Computed values

Task: estimate the DFT-PBEsol result for orthorhombic V<sub>4</sub>AlB<sub>5</sub> (Amm2).
Answer: formation energy per atom -0.6 eV atom⁻¹

Q: What does r2SCAN+rVV10 give for the (10-10) surface of Cs2ThI6 (P-3m1) (14.5 Å film)?
A: The ionization potential (IP) is 5.8 eV.

Q: What does HSEsol give for the (100) surface of Zr2Co2Sn (P4/mbm) (10.6 Å film) (remark: doubtful: it includes the strain energy of another functional's geometry)?
A: The surface energy γ is 2.1 J/m2.

Q: What does BEEF-vdW give for gold on the zinc site (AuZn) in hexagonal La<sub>6</sub>CoZn<sub>2</sub> (P-62m) (sublattice concentration 1/6)?
A: The D(E) averaged from about 0.4 eV below to about 0.4 eV above E<sub>F</sub> is 1.303 states/eV per atom.

Task: estimate the PBEsol+SOC result for tetragonal CaFeNiAs<sub>2</sub> (I-4m2) (remark: not the ground state).
Answer: D(E) averaged from about 0.2 eV below to about 0.2 eV above E<sub>F</sub> 0.629 states/eV per atom, largest on-site spin moment 1.683 μB and largest single-atom μ<sub>orb</sub> (magnitude) 0.051 μB

Task: estimate the PET-OMAD-S (machine-learned potential) result for monoclinic Cs<sub>2</sub>BaHg<sub>2</sub>S<sub>4</sub> (C2/m).
Answer: V/N 31 Å^3/atom

Q: What does r2SCAN-L give for lead on the molybdenum site (PbMo) in tetragonal TiNbMo<sub>2</sub> (P4/mmm) (sublattice concentration 1/16)?
A: The D(E) averaged from about 0.4 eV below to about 0.4 eV above E<sub>F</sub> is 1.082 states/eV per atom.

Task: estimate the DFT-HSE06 result for MgZn3C4N8 (R-3m).
Answer: V/N 11 Å^3/atom

Q: What does DFT-HSE06 give for sodium on the rubidium site (NaRb) in orthorhombic Rb<sub>2</sub>MnSe<sub>2</sub> (Ibam) (sublattice concentration 1/12) (remark: not the ground state)?
A: The substitution energy E<sub>sub</sub> is 0.5 eV.

Q: What does DFT-PBEsol give for the (100) surface of CuCd2InS4 (I-42m) (5.6 Å film)?
A: The ionization potential (IP) is 5.0 eV.

Q: What does DFT-r2SCAN give for boron on the carbon site (BC) in rhombohedral Zr<sub>8</sub>C<sub>3</sub>N<sub>4</sub>O (R-3m) (sublattice concentration 1/6)?
A: The substitution energy E<sub>sub</sub> is 0.9 eV.

Q: What does DFT-r2SCAN give for a neutral Ir-on-Cu antisite in IrCuAl2 (Fm-3m) (32-atom cell, from the pure elements)?
A: The ΔE<sub>f</sub> is -1.7 eV.